First-principles data

Task: estimate the r²SCAN+U result for γ-Fe₂SiO₄ (Fd-3m).
Answer: μ_0M_s 0.00 T and FM stabilisation energy against the most favourable competing order -10.3 meV per magnetic atom

Task: estimate the r2SCAN result for the lithium copper fluoride LiCu₂F₆ (C2).
Answer: μ_0M_s 0.39 T